crystal & system & method & remark & result \\
\hline
substitutional Sb at a Si site of the coincidence interface joining Si-terminated CoSi₂(111) to two graphene layers & one solute atom in 1.10 nm², cells matched 3:7 at the surfaces, in-plane twist 10.9°, graphene strains 0.1% and 0.1% & r2SCAN+rVV10 & not checked against measurements; an idealized interface, with no sites tried inside the graphene & free-surface segregation energy from a substitutional site in bulk CoSi2 (negative if bound) (solute on the graphene fracture surface) 2.46 eV \\
Si-site P at the coincidence heterointerface of CoSi₂(111) (Si termination) with Ti(0001) & 1 solute per 0.86 nm², 7:12 surface unit cell match, twist angle 10.9°, Ti strain -2.2% and -2.2% & r²SCAN & not checked against measurements; an idealized interface, with no sites tried inside the Ti; the partner has distorted; the fracture surfaces are metastable; the host has moments that may be an artifact; the interface was relaxed in a higher electronic state; the conductor would break within itself first & free-surface segregation energy from a substitutional site in bulk CoSi2 (negative if bound) (solute on the Ti fracture surface) -0.78 eV \\